Computed values

PBEsol on HSE06 geometries gives a H–F defect pair (Hᵢ–Fᵢ) in α-quartz silica (charge +1, spin 1/2, about C1 symmetry, nucleus: Si with 4 O at 1.59 to 1.69 Å, 1.69 Å from the atom with the most spin) (remark: HSE06, which gave the structure, may spread the hole too far) a N↑ − N↓ in the atom's Voronoi cell of -0.007 electrons. DD-PBE0 on HSE06 geometries gives a H–Fe defect pair (Hᵢ–Feᵢ) in diamond cubic silicon (space group Fd-3m, #227) (charge +2, spin 3/2, about Cs symmetry, nucleus: Fe with 10 Si at 2.42 to 2.81 Å, part of the defect and with the most spin) a N↑ − N↓ in the atom's Voronoi cell of 2.505 electrons. DD-PBE0 on HSE06 geometries predicts that a vacancy–Ti defect pair (V_C–Ti_Si) in 4H-silicon carbide (4H polytype, charge +1, spin 1/2, on the hexagonal site of C and the quasi-cubic site of Si, about Cs symmetry, nucleus: Si with 3 C at 1.86 to 1.87 Å, 2.82 Å from the atom with the most spin) has a N↑ − N↓ in the atom's Voronoi cell of 0.171 electrons. r2SCAN on HSE06 geometries predicts that substitutional N on the O site (N_O) in monoclinic hafnium oxide (space group P2₁/c, #14) (charge +2, spin 1/2, on the O site with 3 Hf at a mean 2.08 Å, about C1 symmetry, nucleus: O with 3 Hf at 2.06 to 2.15 Å, 2.6 Å from the atom with the most spin) has a N↑ − N↓ in the atom's Voronoi cell of 0.037 electrons.